Ti3C2N (space group I4/mmm), on the lattice of Zr3C2N
functional: HISS
density of states within about 0.2 eV of the Fermi energy: 0.236 states/eV per atom